DFT results

hexagonal InK2O4Sc (P-6m2) (superlattice with 2/2 periodicity) was studied in LDA (VWN), where its effective mass of electrons equals 0.48 m₀. AgCu2I2Br2 (Cmm2) (1 + 1 superlattice) was studied in PET-MAD-S 1.6 (machine-learned potential), where its formation enthalpy equals -0.45 eV atom⁻¹. monoclinic Ag3Au3In2Sb2 (P21/m) (superlattice with 2/2 periodicity) was studied in DFT (PBEsol) (remark: doubtful: it relaxed to a cell whose proportions differ from the given one's by over 8%), where its mean atomic volume equals 20.4 Å3/atom. In3Ga3As2Sb4 (C222) (2 + 2 superlattice) was studied in DFT (r2SCAN), where its formation enthalpy equals 0.04 eV atom⁻¹. Within DFT (PBEsol), monoclinic Ba2Br2CNP (Cm) is found to have a calculated band gap of 2.75 eV. rhombohedral Al2IrPt (R-3m) (superlattice with 2/2 periodicity) was studied in PET-MAD-S 1.6 (machine-learned potential), where its formation enthalpy equals -1.00 eV atom⁻¹. LaLuO3 (P2/m) (1 + 1 superlattice) was studied in TPSS, where its directionally averaged hole effective mass (harmonic mean) equals 1.755 m₀. HfZrTi2N4 (P2/m) was studied in PET-MAD-S 1.6 (machine-learned potential), where its arithmetic mean of the Voigt and Reuss shear moduli equals 143.6 GPa, its isotropic Young's modulus in the Voigt–Reuss–Hill (VRH) scheme equals 356.8 GPa, its ν_H equals 0.243, its longitudinal wave speed c_L in a polycrystal equals 7.199 km/s, its speed of sound (shear waves, polycrystal) equals 4.196 km/s and its Debye temperature (elastic) equals 628.3 K. monoclinic AgCuO3 (C2) (superlattice with 1/1 periodicity) was studied in hybrid DFT (HSE06), where its calculated band gap equals 1.47 eV. CdZn2Bi2 (P-3m1) was studied in DFT (PBEsol), where its DOS near E_F (about ±0.4 eV) equals 0.349 states/eV per atom. Within v2-sregTM, tetragonal Co2GeIr2Si (P4mm) (superlattice with 1/1 periodicity) (remark: doubtful: the cells may be in different spin or electronic states, so their differences needn't come from the stated change) is found to have a net magnetic moment μ of 0.42 μB/atom. Within DFT (r2SCAN), orthorhombic Ag2BaPd (Cmcm) is found to have a calculated band gap of 0.00 eV.